First-principles data

At the HSE06 ΔSCF on r2SCAN geometries level, Sr on Hf's site in HfZrO4 in Pc (polar orthorhombic phase, Hf and Zr in alternate (001) planes, charge 0, atom: O with 1 O at 1.49 Å, 1 Hf at 2.13 Å, 1 Zr at 2.19 Å and 1 Sr at 2.61 Å, 2.6 Å from the defect) (remark: such values missed their lab check) shows an oxygen 1s core-electron binding energy minus its value at the same site in the defect-free lattice of 3.38 eV and an O 1s core-level binding energy shift relative to the average over O sites in the perfect crystal of 3.14 eV. According to r²SCAN, an extra Ba atom in amorphous Si2N2O (charge 0, mean over cells) (remark: a learned potential made the glass; the guest binds to a flaw of the glass in some cells) has a total magnetisation at the starting point of the migration path of 0.0 Bohr magnetons, a d_NN(Ba) in the initial state of migration of 2.56 angstrom and a strain energy of the amorphous host at the initial state of the hop of 5.78 eV. According to HISS + one-dimensional multiphonon theory with HSE06 coupling, the (Zr_Hf–Zr_Hf) defect complex in baddeleyite-type hafnium(IV) oxide (net spin 0 μB at charge 0 and 1 μB at charge -1) (remark: such values missed their lab check badly, and real capture can be far faster) has a direct multiphonon electron capture cross-section at 300 K, charge state 0 of 8.5e-15 cm². According to LAK ΔSCF on r2SCAN geometries, an O atom (neighbours Ga at 1.86 Å (which has 3 O), In at 2.06 Å (5 O), In at 2.11 Å (5 O); 2.39 Å from the defect) at an O vacancy (charge 0; the missing O was bonded to 2 In and 1 Ga; nearest metals Ga at 1.6 Å, In at 1.9 Å, In at 2.6 Å, Ga at 3.1 Å and In at 3.6 Å) in amorphous In-Ga oxide (In:Ga = 2:1) (remark: not checked against measurements; a learned potential made the glass) has an O 1s core-level shift (CLS) from the mean O binding energy in the pristine film of -0.29 eV.